Formula & Symmetry & System & experimental value & Functional & Calculated E_gap [eV] \\
\hline
ordered Mg0.5Hg0.5SnSe2 & Imma, orthorhombic & Imma atomic arrangement with 62% mixed pairs & - & PBEsol & 0.00 \\
orthorhombic Cu2GeSe3 & Imm2 & +0.75% uniaxial strain along [010] & unstrained Cu2GeSe3 (Imm2): band gap = 0.8 eV (thermal gap) & PBEsol & 0.00 \\